First-principles data

Compound & Case & Theory & Remark & Result \\
\hline
transition state of the gas-phase reaction MoH2Cp2 + Si(NH2)(OSiH3)3 → MoH2(NH2)Cp + Si(OSiH3)3(cyclo[CHCHCHCHCH]) & singlet path; second reactant: a molecular model of an amino group on oxide; surface modeled: silicon oxynitride & ωB97X-D3(BJ) & another of the model's groups binds in the highest saddle, which may lie too low & Mo-C distance (breaking bond) 2.65 Å; Mo-C Mayer bond order (breaking bond) 0.51; Si-N distance (breaking bond) 1.84 Å; Si-N Mayer bond order (breaking bond) 0.95; incipient Mo–N bond distance 2.20 Å; MBO of the forming Mo–N bond 0.55 \\
the reactant complex of the gas-phase ligand exchange Mo(CH2CHCH2)Cp(CO)2 + AlH(CH3)2 → MoHCp(CO)2 + Al(CH2CHCH2)(CH3)2 & singlet & ωB97X-D3(BJ) & - & Mo-C bond length (bond that breaks during the reaction) 2.20 Å; Mo-C MBO (bond broken on reaction) 1.98; Al-H bond length (bond that breaks during the reaction) 1.61 Å; Al-H MBO (bond broken on reaction) 0.90; Mo-H bond distance (bond that forms during the reaction) 4.06 Å; Mayer bond order of the Mo–H bond formed in the reaction 0.00 \\
gas-phase protolysis MoHCp(CO)3 + N2H4 → MoH(NH2NH)(CO)3 + CpH & - & ωB97X-D3(BJ) & - & d(Mo-C) for the reacting bond of reactant 1 2.31 Å; Mayer bond order of the reacting Mo-C bond in the first reactant 1.96; Hirshfeld atomic charge on molybdenum in reactant 1 0.30 e; length of the reacting H–N bond in the second reactant 1.02 Å; Mayer bond order in reactant 2 of the H–N bond involved in the reaction 0.99 \\